Relaxed structures from a DFT study of Sn on Ga's site next to interstitial F in GaN (P63mc)

They can include metastable forms and reference structures, such as a clean host or a free molecule. Learned potentials proposed many of the starting structures, and made any amorphous part.

A periodic cell (FGa149N150Sn), relaxed in DD-r2SCAN (18.4% exact exchange):
301
Lattice="15.8551 0 0 -7.9275 13.7309 0 0 0 15.4707" pbc="T T T"
Ga -0.001 1.832 0.003
Ga 3.171 1.829 0.004
Ga 12.684 1.831 0.003
Ga -1.585 4.576 0.003
Ga 1.583 4.576 0.004
Ga 4.751 4.564 0.019
Ga 7.929 4.574 0.006
Ga 11.104 4.569 0.011
Ga -3.16 7.325 0.011
Ga -0.002 7.324 0.004
Ga 3.157 7.326 0.019
Ga 6.337 7.321 0.001
Ga 9.525 7.323 0
Ga 4.754 10.073 0.006
Ga 7.933 10.081 0
Ga -6.335 12.825 0.011
Ga 6.337 12.825 0.011
N -0.001 1.831 1.948
N 3.171 1.83 1.947
N 6.342 1.828 1.941
N 9.512 1.829 1.942
N 12.683 1.831 1.947
N -1.586 4.577 1.948
N 1.584 4.576 1.948
N 7.927 4.574 1.948
N -0.001 7.324 1.947
N 6.339 7.322 1.948
N 9.515 7.322 1.947
N -4.752 10.072 1.943
N -1.584 10.071 1.941
N 1.583 10.071 1.941
N 4.753 10.072 1.948
N 7.927 10.073 1.947
N -3.169 12.817 1.941
N 0 12.816 1.942
N 3.168 12.817 1.942
N 4.754 4.571 1.957
N 11.1 4.571 1.951
N -3.165 7.325 1.951
N 3.165 7.324 1.957
N -6.338 12.82 1.951
N 6.338 12.82 1.951
Ga 1.585 0.917 2.582
Ga 4.757 0.914 2.577
Ga 7.927 0.914 2.575
Ga 11.098 0.915 2.577
Ga 14.268 0.918 2.583
Ga -0.002 3.661 2.581
Ga 3.166 3.658 2.582
Ga 6.342 3.656 2.576
Ga 9.515 3.657 2.576
Ga 12.685 3.66 2.583
Ga -1.585 6.407 2.582
Ga 1.579 6.406 2.582
Ga 4.754 6.407 2.578
Ga 7.928 6.408 2.574
Ga 11.102 6.406 2.573
Ga -3.168 9.156 2.576
Ga -0.001 9.155 2.577
Ga 3.166 9.157 2.576
Ga 6.342 9.155 2.574
Ga 9.516 9.156 2.569
Ga -4.754 11.902 2.576
Ga -1.585 11.901 2.575
Ga 1.584 11.901 2.575
Ga 4.754 11.905 2.576
Ga 7.928 11.905 2.573
N 1.583 0.917 4.525
N 4.756 0.915 4.521
N 7.927 0.914 4.52
N 11.098 0.916 4.52
N 14.268 0.917 4.526
N -0.003 3.661 4.525
N 3.165 3.658 4.524
N 6.338 3.654 4.516
N 9.517 3.656 4.517
N 12.685 3.66 4.526
N -1.586 6.406 4.525
N 1.579 6.405 4.524
N 4.752 6.405 4.526
N 7.926 6.405 4.521
N 11.103 6.405 4.516
N -3.166 9.153 4.517
N -0.001 9.154 4.521
N 3.163 9.155 4.516
N 6.339 9.155 4.521
N 9.518 9.157 4.512
N -4.755 11.905 4.517
N -1.586 11.901 4.52
N 1.584 11.901 4.52
N 4.754 11.907 4.517
N 7.927 11.906 4.516
Ga 4.754 4.568 5.144
Ga 7.928 4.565 5.136
Ga 3.161 7.326 5.144
Ga 6.34 7.322 5.147
Ga 9.52 7.326 5.138
Ga -4.749 10.074 5.143
Ga 4.746 10.077 5.136
Ga 7.933 10.075 5.138
Ga -0.002 1.83 5.159
Ga 3.169 1.827 5.156
Ga 6.341 1.826 5.155
Ga 9.513 1.828 5.153
Ga 12.683 1.83 5.158
Ga -1.587 4.576 5.159
Ga 1.581 4.575 5.157
Ga 11.099 4.577 5.154
Ga -3.171 7.324 5.153
Ga -0.005 7.324 5.156
Ga -1.586 10.07 5.155
Ga 1.581 10.072 5.155
Ga -6.342 12.815 5.153
Ga -3.171 12.815 5.155
Ga -0.001 12.815 5.154
Ga 3.168 12.818 5.153
Ga 6.342 12.817 5.154
N -0.002 1.83 7.102
N 3.169 1.825 7.1
N 6.34 1.826 7.099
N 9.513 1.825 7.097
N 12.683 1.83 7.102
N 7.927 4.55 7.072
N -1.587 4.577 7.102
N 1.581 4.575 7.101
N 4.751 4.562 7.09
N 11.098 4.577 7.098
N -3.171 7.325 7.097
N -0.006 7.325 7.1
N 3.155 7.326 7.09
N 6.335 7.32 7.107
N 9.521 7.326 7.077
N -4.739 10.08 7.076
N -1.583 10.071 7.098
N 1.58 10.071 7.099
N 4.732 10.084 7.072
N 7.933 10.076 7.077
N -6.341 12.815 7.097
N -3.168 12.817 7.098
N -0.001 12.815 7.099
N 3.165 12.819 7.097
N 6.341 12.815 7.098
Ga 1.582 0.911 7.734
Ga 4.755 0.912 7.734
Ga 7.927 0.913 7.733
Ga 11.098 0.915 7.733
Ga 14.268 0.914 7.735
Ga -0.005 3.659 7.736
Ga 3.162 3.652 7.73
Ga 6.341 3.654 7.726
Ga 9.518 3.653 7.727
Ga 12.682 3.661 7.735
Ga -1.591 6.408 7.734
Ga 1.572 6.405 7.73
Ga 4.729 6.392 7.681
Ga 7.949 6.38 7.669
Ga 11.1 6.41 7.733
Ga -3.169 9.156 7.731
Ga -0.004 9.155 7.734
Ga 3.164 9.157 7.726
Ga 6.329 9.187 7.669
Ga 9.531 9.165 7.708
Ga -4.754 11.902 7.731
Ga -1.586 11.9 7.733
Ga 1.583 11.902 7.733
Ga 4.751 11.909 7.727
Ga 7.929 11.901 7.733
N 4.655 6.349 9.639
N 7.987 6.298 9.592
N 9.586 9.196 9.616
N 6.277 9.261 9.592
N 1.58 0.915 9.678
N 4.755 0.917 9.679
N 7.928 0.914 9.678
N 11.1 0.916 9.677
N 14.268 0.918 9.679
N 3.15 3.644 9.675
N 9.532 3.637 9.673
N -0.006 3.658 9.68
N 6.331 3.65 9.676
N 12.686 3.659 9.679
N -1.589 6.404 9.678
N 1.559 6.399 9.675
N 11.114 6.401 9.675
N -3.151 9.153 9.676
N 0 9.153 9.679
N 3.155 9.151 9.676
N -4.747 11.919 9.676
N -1.584 11.902 9.678
N 1.584 11.902 9.678
N 4.744 11.929 9.673
N 7.929 11.918 9.675
Ga -0.003 1.829 10.315
Ga 3.163 1.817 10.313
Ga 6.34 1.82 10.314
Ga 9.519 1.819 10.315
Ga 12.684 1.831 10.313
Ga 4.728 4.524 10.32
Ga 7.947 4.519 10.303
Ga -1.589 4.576 10.315
Ga 1.573 4.57 10.315
Ga 11.104 4.576 10.317
Ga -3.167 7.324 10.317
Ga -0.016 7.324 10.313
Ga 3.11 7.326 10.32
Sn 6.333 7.318 10.298
Ga 9.548 7.344 10.33
Ga -4.73 10.085 10.299
Ga -1.58 10.072 10.314
Ga 1.575 10.073 10.314
Ga 4.715 10.115 10.303
Ga 7.963 10.09 10.33
Ga -6.34 12.819 10.317
Ga -3.167 12.819 10.314
Ga -0.001 12.815 10.313
Ga 3.163 12.827 10.315
Ga 6.344 12.821 10.317
F 7.946 8.25 11.088
N 0 1.834 12.26
N 3.173 1.83 12.257
N 6.343 1.833 12.258
N 9.513 1.83 12.259
N 12.682 1.83 12.257
N -1.583 4.576 12.26
N 1.583 4.576 12.26
N 4.742 4.562 12.261
N 7.928 4.578 12.251
N 11.113 4.561 12.262
N -3.147 7.321 12.262
N 0 7.326 12.257
N 3.151 7.319 12.261
N 9.611 7.274 12.331
N -4.751 10.073 12.252
N -1.582 10.071 12.259
N 1.587 10.07 12.258
N 4.757 10.07 12.251
N 7.934 10.179 12.331
N -6.332 12.838 12.262
N -3.168 12.818 12.259
N 0.001 12.816 12.257
N 3.17 12.816 12.259
N 6.335 12.836 12.262
N 6.254 7.273 12.385
Ga 1.589 0.925 12.896
Ga 4.757 0.915 12.893
Ga 7.928 0.915 12.891
Ga 11.099 0.916 12.893
Ga 14.265 0.926 12.895
Ga 3.16 3.65 12.899
Ga -0.002 3.661 12.895
Ga 6.342 3.664 12.894
Ga 9.52 3.662 12.893
Ga 12.691 3.653 12.895
Ga -1.576 6.406 12.896
Ga 1.569 6.405 12.899
Ga 7.962 6.406 12.918
Ga 11.153 6.381 12.931
Ga -3.171 9.153 12.89
Ga 0 9.155 12.893
Ga 3.173 9.154 12.894
Ga 6.358 9.185 12.918
Ga 9.514 9.155 12.896
Ga -4.758 11.901 12.89
Ga -1.585 11.901 12.891
Ga 1.585 11.901 12.891
Ga 4.76 11.906 12.893
Ga 7.931 11.961 12.931
Ga 4.689 6.369 12.956
N 1.586 0.922 14.84
N 4.756 0.917 14.837
N 7.928 0.915 14.835
N 11.099 0.916 14.837
N 14.268 0.921 14.84
N 0 3.662 14.839
N 3.167 3.659 14.842
N 6.34 3.663 14.839
N 9.514 3.662 14.838
N 12.688 3.658 14.84
N -1.58 6.406 14.84
N 1.581 6.407 14.842
N -3.169 9.153 14.837
N 0.001 9.154 14.837
N 3.171 9.152 14.839
N 9.516 9.156 14.848
N -4.756 11.903 14.837
N -1.584 11.901 14.835
N 1.585 11.901 14.835
N 4.757 11.902 14.838
N 4.734 6.395 14.882
N 7.931 6.406 14.855
N 11.12 6.396 14.871
N 6.342 9.158 14.855
N 7.928 11.926 14.871
Ga 6.343 1.829 15.468
Ga 9.513 1.83 15.469
Ga -4.753 10.072 15.469
Ga -1.585 10.071 15.468
Ga 1.584 10.071 15.468
Ga -3.17 12.816 15.468
Ga 0 12.816 15.469
Ga 3.17 12.816 15.469

A periodic cell (FGa149N150Sn, charge +1, net moment 1 μB), relaxed in r2SCAN:
301
Lattice="15.919 0 0 -7.9595 13.7863 0 0 0 15.5531" pbc="T T T"
Ga 3.194 1.839 0
Ga 6.355 1.839 0
Ga 9.497 1.843 0.007
Ga 0.052 1.874 0.018
Sn 12.739 1.887 0.019
Ga 4.781 4.6 -0.001
Ga 7.945 4.602 -0.001
Ga -3.195 7.358 0.002
Ga 0.014 7.355 0.003
Ga 3.19 7.357 0
Ga 6.365 7.357 -0.001
Ga 9.538 7.369 0
Ga -1.594 10.109 0.002
Ga 1.587 10.1 -0.001
Ga 4.776 10.108 0.002
Ga 7.961 10.107 0.002
Ga 3.162 12.826 0.01
Ga 6.387 12.836 0.004
Ga -6.359 12.867 0.004
Ga -3.185 12.866 0.001
Ga -0.01 12.862 0.003
F -1.645 3.23 0.888
N 1.579 4.589 1.942
N 11.164 4.585 1.941
N 0.05 1.812 1.993
N 3.193 1.837 1.955
N 6.366 1.84 1.951
N 9.541 1.834 1.957
N 4.776 4.597 1.951
N 7.963 4.596 1.951
N 3.18 7.35 1.953
N 9.555 7.349 1.953
N -3.193 7.372 1.953
N 0.01 7.374 1.953
N 6.367 7.353 1.951
N -4.781 10.112 1.95
N -1.593 10.112 1.955
N 1.595 10.11 1.951
N 4.776 10.11 1.954
N 7.958 10.108 1.953
N -6.362 12.856 1.955
N -3.184 12.867 1.954
N -0.002 12.866 1.955
N 3.174 12.854 1.958
N 6.368 12.871 1.956
N 12.675 1.799 2.093
N -1.583 4.684 2.507
Ga 1.623 0.896 2.616
Ga 4.78 0.918 2.595
Ga 7.944 0.916 2.598
Ga 14.359 0.905 2.64
Ga 3.187 3.675 2.59
Ga 6.366 3.676 2.592
Ga 9.548 3.675 2.595
Ga 1.59 6.429 2.597
Ga 4.776 6.434 2.591
Ga 7.957 6.435 2.592
Ga 11.145 6.434 2.599
Ga -3.194 9.212 2.596
Ga 0.007 9.211 2.597
Ga 3.185 9.188 2.593
Ga 6.367 9.189 2.593
Ga 9.55 9.19 2.594
Ga -4.773 11.945 2.595
Ga 1.581 11.938 2.6
Ga 4.775 11.944 2.6
Ga 7.965 11.943 2.597
Ga -1.595 11.95 2.596
Ga 11.083 0.874 2.655
Ga 0.051 3.643 2.682
Ga 12.693 3.673 2.721
Ga -1.59 6.568 2.653
N 4.778 0.916 4.546
N 7.954 0.916 4.548
N 3.188 3.675 4.543
N 6.367 3.674 4.542
N 9.548 3.674 4.547
N 1.591 6.429 4.549
N 4.776 6.433 4.542
N 7.957 6.433 4.542
N -3.187 9.193 4.547
N 0.001 9.193 4.548
N 3.183 9.19 4.544
N 6.367 9.19 4.544
N 9.551 9.19 4.544
N -4.773 11.944 4.546
N -1.593 11.946 4.547
N 1.587 11.943 4.549
N 7.96 11.945 4.547
N 1.604 0.906 4.565
N 11.123 0.901 4.588
N 14.33 0.915 4.578
N 0.029 3.656 4.626
N 12.705 3.658 4.648
N 11.142 6.428 4.551
N -1.592 6.465 4.606
N 4.773 11.947 4.55
Ga 0.016 1.816 5.223
Ga 3.191 1.836 5.189
Ga 6.364 1.837 5.186
Ga 9.536 1.837 5.201
Ga 12.724 1.812 5.225
Ga -1.587 4.594 5.2
Ga 1.613 4.598 5.213
Ga 4.779 4.596 5.181
Ga 7.952 4.596 5.181
Ga 11.119 4.6 5.226
Ga -3.201 7.365 5.208
Ga 0.017 7.365 5.208
Ga 3.188 7.353 5.182
Ga 6.366 7.352 5.183
Ga 9.545 7.354 5.182
Ga -4.779 10.111 5.188
Ga -1.593 10.11 5.188
Ga 1.593 10.108 5.19
Ga 4.776 10.105 5.186
Ga 7.958 10.106 5.185
Ga 3.176 12.848 5.205
Ga -6.363 12.856 5.193
Ga -3.184 12.865 5.187
Ga -0.004 12.864 5.189
Ga 6.368 12.854 5.197
N 3.188 1.837 7.138
N 6.366 1.838 7.138
N 9.544 1.836 7.147
N 4.779 4.597 7.132
N 7.954 4.597 7.132
N 3.187 7.355 7.134
N 6.366 7.353 7.135
N 9.545 7.355 7.133
N -4.777 10.109 7.139
N -1.593 10.109 7.139
N 1.592 10.108 7.14
N 4.775 10.107 7.137
N 7.958 10.108 7.137
N -6.366 12.859 7.142
N -3.185 12.865 7.139
N -0.002 12.865 7.14
N 6.367 12.857 7.145
N 0.003 1.827 7.166
N 12.731 1.826 7.168
N -1.592 4.596 7.155
N 1.603 4.599 7.158
N 11.131 4.599 7.167
N -3.19 7.357 7.152
N 0.005 7.357 7.152
N 3.181 12.857 7.152
Ga 1.604 0.909 7.778
Ga 4.777 0.916 7.778
Ga 7.951 0.915 7.78
Ga 11.131 0.91 7.783
Ga 14.328 0.905 7.783
Ga 0.006 3.675 7.774
Ga 3.196 3.672 7.775
Ga 6.365 3.676 7.774
Ga 9.534 3.674 7.778
Ga 12.732 3.674 7.778
Ga -1.592 6.438 7.776
Ga 1.6 6.441 7.778
Ga 4.777 6.433 7.773
Ga 7.956 6.434 7.773
Ga 11.133 6.445 7.778
Ga -3.186 9.198 7.781
Ga -0.001 9.196 7.781
Ga 3.185 9.19 7.777
Ga 6.367 9.189 7.776
Ga 9.549 9.192 7.776
Ga -4.774 11.945 7.78
Ga -1.594 11.947 7.778
Ga 1.586 11.943 7.782
Ga 4.775 11.94 7.781
Ga 7.962 11.942 7.779
N 1.605 0.91 9.725
N 4.777 0.916 9.73
N 7.953 0.915 9.731
N 11.131 0.912 9.735
N 14.327 0.908 9.731
N 0.008 3.676 9.73
N 3.197 3.671 9.722
N 6.366 3.675 9.726
N 9.533 3.672 9.722
N 12.729 3.675 9.739
N -1.593 6.441 9.731
N 1.597 6.445 9.724
N 4.776 6.434 9.727
N 7.957 6.434 9.726
N 11.136 6.449 9.723
N -3.185 9.196 9.732
N -0.002 9.196 9.732
N 3.184 9.193 9.73
N 6.367 9.191 9.729
N 9.55 9.194 9.728
N -4.774 11.946 9.732
N -1.594 11.947 9.731
N 1.586 11.944 9.733
N 4.774 11.944 9.733
N 7.962 11.946 9.731
Ga 0.011 1.824 10.333
Ga 12.731 1.821 10.341
Ga -1.585 4.601 10.34
Ga 1.614 4.605 10.334
Ga 11.115 4.609 10.323
Ga 3.189 1.837 10.366
Ga 6.364 1.839 10.367
Ga 9.538 1.838 10.36
Ga 4.78 4.597 10.366
Ga 7.949 4.599 10.366
Ga -3.19 7.36 10.356
Ga 0.006 7.359 10.356
Ga 3.19 7.357 10.367
Ga 6.366 7.354 10.366
Ga 9.542 7.36 10.365
Ga -4.778 10.111 10.369
Ga -1.593 10.112 10.37
Ga 1.592 10.108 10.369
Ga 4.776 10.107 10.37
Ga 7.958 10.109 10.368
Ga -6.364 12.863 10.369
Ga -3.184 12.866 10.369
Ga -0.005 12.865 10.369
Ga 3.179 12.856 10.363
Ga 6.369 12.854 10.364
N 0.015 1.817 12.28
N 3.186 1.84 12.32
N 6.364 1.84 12.32
N 9.539 1.842 12.316
N 12.729 1.815 12.306
N -1.584 4.598 12.314
N 1.631 4.615 12.275
N 4.782 4.6 12.318
N 7.949 4.6 12.32
N 11.094 4.622 12.263
N -3.193 7.359 12.313
N 0.009 7.359 12.313
N 3.189 7.359 12.32
N 6.366 7.357 12.319
N 9.542 7.362 12.318
N -4.778 10.11 12.323
N -1.593 10.109 12.323
N 1.592 10.107 12.323
N 4.775 10.112 12.324
N 7.957 10.111 12.321
N -6.365 12.864 12.323
N -3.184 12.867 12.322
N -0.003 12.866 12.323
N 3.178 12.855 12.319
N 6.369 12.857 12.318
Ga 0.066 3.658 12.842
Ga 12.675 3.684 12.793
Ga 11.117 0.903 12.917
Ga 14.349 0.908 12.91
Ga 9.534 3.681 12.948
Ga 1.602 6.438 12.949
Ga 11.129 6.445 12.943
Ga -1.591 6.468 12.905
Ga 1.603 0.912 12.958
Ga 4.775 0.918 12.959
Ga 7.948 0.917 12.956
Ga 3.198 3.678 12.954
Ga 6.364 3.677 12.959
Ga 4.778 6.436 12.958
Ga 7.953 6.438 12.958
Ga -3.187 9.199 12.96
Ga 0 9.196 12.959
Ga 3.185 9.193 12.961
Ga 6.367 9.192 12.96
Ga 9.548 9.196 12.959
Ga -4.774 11.947 12.961
Ga -1.595 11.948 12.961
Ga 1.583 11.942 12.958
Ga 4.775 11.945 12.959
Ga 7.965 11.944 12.958
N 12.624 3.769 14.717
N 0.103 3.675 14.768
N 1.607 0.916 14.913
N 4.776 0.915 14.912
N 7.94 0.912 14.911
N 11.069 0.881 14.888
N 14.399 0.89 14.881
N 3.2 3.677 14.909
N 6.366 3.676 14.913
N 9.536 3.677 14.91
N -1.59 6.442 14.905
N 1.597 6.442 14.906
N 4.776 6.437 14.912
N 7.956 6.438 14.912
N 11.13 6.462 14.902
N -3.183 9.187 14.913
N -0.006 9.184 14.913
N 3.184 9.195 14.915
N 6.367 9.195 14.914
N 9.55 9.198 14.913
N -4.773 11.946 14.913
N -1.596 11.944 14.914
N 1.577 11.936 14.912
N 7.97 11.942 14.913
N 4.775 11.956 14.918
Ga -1.562 4.566 15.092
Ga 1.615 4.606 15.533
Ga 11.096 4.646 15.533
Ga -4.776 10.111 15.551

A periodic cell (FGa149N150Sn), relaxed in r2SCAN:
301
Lattice="15.919 0 0 -7.9595 13.7863 0 0 0 15.5531" pbc="T T T"
Ga -0.001 1.84 0.004
Ga 3.183 1.837 0.005
Ga 9.551 1.837 -0.001
Ga 12.735 1.839 0.004
Ga -1.592 4.595 0.004
Ga 1.588 4.594 0.005
Ga 4.77 4.583 0.02
Ga 7.96 4.592 0.007
Ga 11.149 4.587 0.012
Ga -3.173 7.355 0.012
Ga -0.002 7.354 0.005
Ga 3.169 7.355 0.02
Ga 6.362 7.35 0.001
Ga 9.563 7.352 0.001
Ga -4.773 10.112 0
Ga 4.773 10.114 0.007
Ga 7.964 10.122 0.001
Ga -6.361 12.877 0.012
Ga -0.001 12.868 -0.001
Ga 3.182 12.868 -0.001
Ga 6.362 12.877 0.012
N -0.001 1.839 1.957
N 3.183 1.837 1.956
N 6.367 1.836 1.95
N 9.55 1.836 1.951
N 12.734 1.838 1.956
N -1.593 4.595 1.957
N 1.589 4.595 1.957
N 4.772 4.59 1.967
N 7.959 4.592 1.958
N 11.144 4.59 1.961
N -3.179 7.355 1.961
N -0.002 7.354 1.956
N 3.176 7.354 1.967
N 6.364 7.352 1.956
N 9.553 7.352 1.956
N -4.772 10.113 1.952
N -1.591 10.112 1.951
N 1.589 10.112 1.95
N 4.772 10.112 1.958
N 7.959 10.113 1.956
N -6.364 12.872 1.961
N -3.182 12.869 1.951
N -0.001 12.868 1.951
N 3.18 12.868 1.951
N 6.363 12.872 1.961
Ga 1.591 0.921 2.597
Ga 4.775 0.918 2.591
Ga 7.959 0.918 2.59
Ga 11.142 0.919 2.591
Ga 14.325 0.922 2.597
Ga -0.003 3.676 2.595
Ga 3.178 3.673 2.597
Ga 6.367 3.671 2.591
Ga 9.553 3.672 2.591
Ga 12.736 3.675 2.597
Ga -1.592 6.433 2.597
Ga 1.585 6.432 2.597
Ga 4.773 6.433 2.592
Ga 7.959 6.434 2.588
Ga 11.146 6.432 2.588
Ga -3.181 9.193 2.591
Ga -0.002 9.192 2.591
Ga 3.178 9.195 2.591
Ga 6.367 9.192 2.588
Ga 9.554 9.193 2.584
Ga -1.592 11.949 2.59
Ga 1.59 11.949 2.59
Ga -4.773 11.951 2.591
Ga 4.772 11.953 2.591
Ga 7.959 11.953 2.588
N 1.589 0.92 4.548
N 4.774 0.919 4.544
N 7.958 0.918 4.543
N 11.142 0.919 4.544
N 14.325 0.921 4.549
N -0.003 3.675 4.548
N 3.177 3.673 4.547
N 6.363 3.669 4.539
N 9.555 3.671 4.54
N 12.735 3.675 4.549
N -1.593 6.432 4.548
N 1.584 6.431 4.547
N 4.77 6.431 4.548
N 7.958 6.431 4.544
N 11.147 6.431 4.539
N -3.18 9.19 4.54
N -0.002 9.191 4.544
N 3.175 9.192 4.539
N 6.363 9.192 4.544
N 9.555 9.194 4.535
N -1.593 11.949 4.543
N 1.59 11.949 4.543
N -4.775 11.953 4.54
N 4.772 11.955 4.54
N 7.958 11.954 4.539
Ga -0.002 1.838 5.187
Ga 3.182 1.834 5.185
Ga 6.366 1.833 5.183
Ga 9.551 1.835 5.182
Ga 12.733 1.838 5.186
Ga -1.594 4.595 5.187
Ga 1.587 4.593 5.185
Ga 4.772 4.586 5.172
Ga 7.959 4.583 5.164
Ga 11.143 4.595 5.182
Ga -3.185 7.354 5.182
Ga -0.005 7.354 5.185
Ga 3.173 7.356 5.172
Ga 6.365 7.352 5.175
Ga 9.557 7.355 5.167
Ga -4.769 10.115 5.171
Ga -1.593 10.111 5.183
Ga 1.586 10.112 5.183
Ga 4.764 10.117 5.164
Ga 7.964 10.115 5.167
Ga -6.368 12.867 5.182
Ga -3.184 12.867 5.183
Ga -0.002 12.867 5.183
Ga 3.18 12.869 5.182
Ga 6.367 12.868 5.182
N -0.002 1.837 7.139
N 3.181 1.833 7.137
N 6.365 1.833 7.136
N 9.55 1.832 7.133
N 12.733 1.838 7.139
N -1.595 4.595 7.139
N 1.587 4.594 7.138
N 4.769 4.58 7.126
N 7.959 4.568 7.108
N 11.142 4.595 7.135
N 6.36 7.349 7.144
N -3.185 7.354 7.134
N -0.007 7.354 7.137
N 3.167 7.356 7.126
N 9.559 7.355 7.114
N -4.759 10.121 7.113
N -1.59 10.112 7.135
N 1.585 10.112 7.136
N 4.75 10.125 7.108
N 7.965 10.117 7.114
N -6.367 12.867 7.134
N -3.182 12.869 7.135
N -0.002 12.867 7.135
N 3.177 12.871 7.133
N 6.366 12.867 7.135
Ga 4.747 6.418 7.721
Ga 7.981 6.406 7.711
Ga 6.353 9.225 7.711
Ga 1.588 0.915 7.776
Ga 4.774 0.916 7.776
Ga 7.959 0.917 7.775
Ga 11.142 0.919 7.775
Ga 14.325 0.918 7.778
Ga -0.006 3.674 7.778
Ga 3.174 3.667 7.772
Ga 6.366 3.669 7.768
Ga 9.555 3.668 7.769
Ga 12.733 3.676 7.778
Ga -1.598 6.433 7.776
Ga 1.578 6.431 7.772
Ga 11.144 6.435 7.774
Ga -3.182 9.193 7.773
Ga -0.004 9.192 7.776
Ga 3.176 9.194 7.768
Ga 9.569 9.202 7.75
Ga -4.774 11.95 7.773
Ga -1.593 11.948 7.775
Ga 1.589 11.95 7.775
Ga 7.961 11.949 7.774
Ga 4.77 11.957 7.769
N 8.023 6.322 9.641
N 6.302 9.303 9.641
N 1.586 0.919 9.728
N 4.774 0.92 9.729
N 7.959 0.918 9.729
N 11.144 0.92 9.728
N 14.325 0.923 9.729
N -0.007 3.673 9.73
N 3.162 3.658 9.725
N 6.356 3.665 9.727
N 9.57 3.651 9.723
N 12.736 3.674 9.729
N -1.596 6.43 9.728
N 1.564 6.425 9.725
N 4.667 6.372 9.687
N 11.16 6.426 9.725
N -3.164 9.19 9.726
N -0.001 9.19 9.729
N 3.167 9.188 9.726
N 9.624 9.234 9.667
N -1.591 11.95 9.728
N 1.59 11.95 9.729
N -4.767 11.967 9.726
N 4.763 11.978 9.723
N 7.96 11.968 9.725
Ga -0.004 1.837 10.371
Ga 3.175 1.824 10.369
Ga 6.365 1.827 10.37
Ga 9.556 1.826 10.371
Ga 12.735 1.839 10.368
Ga 4.746 4.541 10.377
Ga 7.978 4.537 10.359
Ga -1.596 4.594 10.371
Ga 1.578 4.589 10.371
Ga 11.149 4.594 10.373
Sn 6.355 7.346 10.353
Ga -3.18 7.354 10.373
Ga -0.017 7.353 10.369
Ga 3.121 7.356 10.377
Ga 9.588 7.373 10.385
Ga -4.75 10.126 10.354
Ga -1.588 10.112 10.37
Ga 1.58 10.114 10.37
Ga 7.995 10.133 10.385
Ga 4.733 10.157 10.359
Ga -6.366 12.872 10.373
Ga -3.18 12.871 10.37
Ga -0.002 12.867 10.368
Ga 3.175 12.879 10.371
Ga 6.369 12.874 10.373
F 7.976 8.283 11.152
N -0.001 1.842 12.325
N 3.185 1.837 12.321
N 6.368 1.84 12.323
N 9.551 1.837 12.323
N 12.733 1.838 12.321
N -1.59 4.595 12.325
N 1.588 4.594 12.325
N 4.76 4.58 12.325
N 7.96 4.596 12.315
N 11.157 4.579 12.327
N 3.162 7.349 12.325
N -3.16 7.351 12.326
N -0.001 7.355 12.321
N -4.771 10.114 12.316
N -1.589 10.112 12.323
N 1.593 10.11 12.323
N 4.775 10.112 12.315
N -6.358 12.89 12.326
N -3.182 12.87 12.323
N 0 12.868 12.321
N 3.182 12.868 12.323
N 6.36 12.888 12.327
N 9.651 7.303 12.396
N 7.965 10.223 12.396
N 6.276 7.301 12.455
Ga 1.595 0.929 12.966
Ga 4.776 0.919 12.962
Ga 7.959 0.919 12.961
Ga 11.143 0.92 12.963
Ga 14.322 0.93 12.964
Ga -0.003 3.675 12.965
Ga 3.172 3.664 12.968
Ga 6.367 3.679 12.964
Ga 9.558 3.677 12.962
Ga 12.741 3.668 12.965
Ga -1.583 6.432 12.965
Ga 1.575 6.431 12.968
Ga 4.706 6.394 13.026
Ga 7.994 6.432 12.987
Ga 11.199 6.406 13.002
Ga -3.185 9.19 12.959
Ga -0.001 9.192 12.962
Ga 3.185 9.191 12.964
Ga 6.383 9.223 12.987
Ga 9.552 9.192 12.966
Ga -4.778 11.949 12.959
Ga -1.592 11.949 12.96
Ga 1.591 11.949 12.961
Ga 4.778 11.955 12.962
Ga 7.963 12.011 13.002
N 1.592 0.925 14.918
N 4.775 0.921 14.915
N 7.959 0.919 14.913
N 11.143 0.92 14.915
N 14.325 0.925 14.918
N -0.001 3.677 14.917
N 3.179 3.674 14.92
N 6.365 3.678 14.917
N 9.552 3.677 14.916
N 12.738 3.673 14.918
N -1.587 6.432 14.918
N 1.587 6.433 14.92
N 7.962 6.432 14.934
N -3.182 9.19 14.915
N 0 9.191 14.915
N 3.184 9.189 14.917
N 6.367 9.196 14.934
N 9.554 9.193 14.926
N -1.592 11.949 14.913
N 1.591 11.949 14.913
N -4.776 11.951 14.915
N 4.776 11.95 14.916
N 4.752 6.421 14.961
N 11.165 6.422 14.95
N 7.959 11.974 14.95
Ga 6.367 1.837 15.551
Ga -1.592 10.111 15.551
Ga 1.59 10.112 15.551
Ga -3.184 12.867 15.551
